regular Si–Si bond with 2 extra H near the interface of SiO$_{2}$ on Si$_{0.75}$Ge$_{0.25}$(001) strained to the silicon lattice, at a depth of 1.5 Å in the Si$_{0.75}$Ge$_{0.25}$ from interface 1 by DFT-r2SCAN (remark: one site in one model; one charge is only metastable; the same calculation in HSE06 missed its lab check) → (+2/+1) charge transition level above the VBM of Si$_{0.75}$Ge$_{0.25}$ -1.48 eV